polar orthorhombic HfO2 in Pca21, Hf-site Sc (ScHf), charge +1, spin 1, about C1 symmetry, nucleus: Sc with 7 O at 2.08 to 2.28 Å, part of the defect, 2.15 Å from the atom with the most spin by PBEsol on HSE06 geometries (remark: a lower, rearranged state exists; the electron may be partly the host's own) → Voronoi spin population of the atom -0.017 electrons
4H-CSi in P63mc, Sc–F defect pair (ScSi–FC), 4H polytype, charge -1, spin 1/2, on the hexagonal site of Si and the quasi-cubic site of C, about Cs symmetry, nucleus: Si with 4 C at 1.84 to 1.89 Å, 5.16 Å from the atom with the most spin, mean of 2 alike by DD-PBE0 on HSE06 geometries → Voronoi spin population of the atom 0.007 electrons